Computed values

PBEsol run on monoclinic Mn-Ag compound MnAg₁₀ (C2/m) finished: near-Fermi-level density of states (DOS, window half-width ≈ 0.4 eV) = 0.312 states/eV per atom, spin polarization around the Fermi energy = -14.93 %, largest on-site spin moment = 3.948 Bohr magnetons
r2SCAN run on orthorhombic Y-Ag-Al compound YAgAl (Pnma) finished: near-Fermi-level density of states (DOS, window half-width ≈ 0.4 eV) = 0.544 states/eV per atom, polycrystalline shear modulus in the Voigt-Reuss-Hill approximation = 46.28 GPa, E_VRH = 116.7 GPa, ΔE (vs. Imm2 phase) = 19.21 meV atom⁻¹, VRH Poisson's ratio = 0.261, longitudinal acoustic velocity (polycrystalline average) = 4.978 km s⁻¹
PBEsol run on tetragonal tungsten chromium oxide WCrO₆ (P4/nmm), under 15 GPa pressure (remark: doubtful: the cell isn't fully relaxed) finished: near-Fermi-level density of states (DOS, window half-width ≈ 0.4 eV) = 0.154 states/eV per atom
r2SCAN+D3(BJ) run on trigonal Se1 Sn1 Te1 (P3m1) finished: near-Fermi-level density of states (DOS, window half-width ≈ 0.4 eV) = 0.246 states/eV per atom
r2SCAN run on tetragonal Hf-In compound Hf₅In₁₁ (P4mm), constrained to the Ti₅In₁₁ lattice finished: near-Fermi-level density of states (DOS, window half-width ≈ 0.4 eV) = 0.345 states/eV per atom
PBEsol+SOC run on cubic lutetium copper selenide LuCu₆Se₈ (Fm3̄m) finished: near-Fermi-level density of states (DOS, window half-width ≈ 0.4 eV) = 0.333 states/eV per atom
SCAN+rVV10 run on monoclinic Cu4 S1 Sn2 Te5 (Cm) finished: near-Fermi-level density of states (DOS, window half-width ≈ 0.4 eV) = 0.568 states/eV per atom
TASK run on GeIrSi (Pnma) finished: near-Fermi-level density of states (DOS, window half-width ≈ 0.4 eV) = 0.325 states/eV per atom
HSEsol run on orthorhombic lead cadmium tin telluride Pb₂CdSnTe₄ (Cccm) finished: near-Fermi-level density of states (DOS, window half-width ≈ 0.4 eV) = 0.046 states/eV per atom
r2SCAN run on trigonal C4 Mo1 Si1 W2 (P3m1), P3m1 ordering, 30% unlike pairs finished: near-Fermi-level density of states (DOS, window half-width ≈ 0.4 eV) = 0.492 states/eV per atom, E − E(P3m1 order, 20% unlike pairs) = 3.165 meV atom⁻¹
LDA run on triclinic Mo1 Se1 Te1 (P1) finished: near-Fermi-level density of states (DOS, window half-width ≈ 0.4 eV) = 0.346 states/eV per atom
LDA run on orthorhombic Al1 In5 P3 Sb3 (Amm2) finished: near-Fermi-level density of states (DOS, window half-width ≈ 0.4 eV) = 0.382 states/eV per atom
HSE06 run on monoclinic C2 O1 Ti3 (C2/m) finished: near-Fermi-level density of states (DOS, window half-width ≈ 0.4 eV) = 0.257 states/eV per atom, polycrystalline shear modulus in the Voigt-Reuss-Hill approximation = 184.6 GPa, E_VRH = 447.9 GPa, VRH Poisson's ratio = 0.213, longitudinal acoustic velocity (polycrystalline average) = 9.911 km s⁻¹, transverse acoustic velocity v_T in polycrystalline form = 5.984 km s⁻¹
MGGAC run on Ta4Ru2NiAl9 (P4mm), -3% biaxial strain in the (001) plane finished: near-Fermi-level density of states (DOS, window half-width ≈ 0.4 eV) = 0.561 states/eV per atom
HISS run on YMn3Al9 (C2/m) finished: near-Fermi-level density of states (DOS, window half-width ≈ 0.4 eV) = 0.261 states/eV per atom
PBEsol run on Fe2PtPd4Ni5 (Pm), +2.25% biaxial strain in the (001) plane, other dimensions held finished: near-Fermi-level density of states (DOS, window half-width ≈ 0.4 eV) = 1.089 states/eV per atom, spin polarization around the Fermi energy = -52.05 %, largest on-site spin moment = 3.087 Bohr magnetons, E_strained − E_unstrained = 17.31 meV atom⁻¹, average of the two in-plane principal stresses (tension taken as positive) = 9.425 GPa